First-principles data

tetragonal AlGa2PAs2 (I-4m2, no. 119) | GFN1-xTB (tight binding) | compression modulus: 63 GPa
tetragonal InAl2P3 (I-4m2, no. 119) | PET-OMAD-S (machine-learned potential) | compression modulus: 77 GPa
stannite-type silver zinc tin sulfide | DFT (PBEsol) | compression modulus: 66 GPa
rhombohedral Mg2NBr (R-3m, no. 166) | DFT-LDA | compression modulus: 88 GPa
tetragonal SrAgLiGe2 (I-4m2, no. 119) | DFT (PBEsol) | compression modulus: 56 GPa
cubic HfTiNi4 (F-43m, no. 216) | DFT (PBEsol) | compression modulus: 201 GPa
monoclinic Cu2CdSnS2Se2 (C2, no. 5) | MACE-MPA-0 (machine-learned potential) | compression modulus: 55 GPa
hexagonal lithium zinc arsenide (LiZnAs) (P6_3/mmc, no. 194) | DFT (PBEsol) | compression modulus: 45 GPa
cubic Al3GaN4 (P-43m, no. 215) | DFT (r2SCAN) | compression modulus: 208 GPa
rhombohedral ZrTiFeAl3 (R3m, no. 160) | PET-OMat-S (machine-learned potential) | compression modulus: 119 GPa
trigonal Rh3NiGa2 (P-3m1, no. 164) | HISS | compression modulus: 218 GPa
tetragonal La3CuN (P4/mmm, no. 123) | DFT (PBEsol) | compression modulus: 66 GPa
Zn2PAt (I-42d) | PET-MAD-S 1.6+D3(BJ) (machine-learned potential) | compression modulus: 45 GPa
tetragonal Au2AgZn (P4/mmm, no. 123) | DFT (PBEsol) | compression modulus: 144 GPa
InAl3Sb2P2 (P3m1) | DFT (PBEsol) | compression modulus: 62 GPa
tetragonal TaPtNi2 (I4/mmm, no. 139) | DFT (PBEsol) | compression modulus: 259 GPa